formula & symmetry & system & method & result \\
\hline
ordered Mo0.5W0.5O3 & P4mm & [110] axis strained uniaxially by -0.8% & r2SCAN meta-GGA & average strain perpendicular to the loading direction 0.205 % \\
FeBi2F8 & C2/m & +1.5% (001) biaxial strain & r2SCAN+rVV10 & V/N 14 A^3/atom \\
La2Fe3ZnSb4 & P-4m2 & - & DFT (PBEsol) & formation enthalpy -0.4 eV per atom \\
Pt2Al3 & P6_3/mmc & 6 GPa & HSE06 hybrid DFT & computed bandgap energy 0.0 eV \\